Simulation summary

## AuCd-type MoPt, r2SCAN structure, axes b < a < c
r2SCAN with spin–orbit coupling + Boltzmann transport with a constant mean free path results
remark: the same calculation in r2SCAN missed its lab check; so anisotropic that a polycrystal's value can lie far from the mean
295 K Hall concentration (unsigned, from the mean Hall coefficient): 4.24 ×10²² cm⁻³
μ_Hall/ℓ (T = 295 K, MFP ℓ in nm): 1.44 cm² V⁻¹ s⁻¹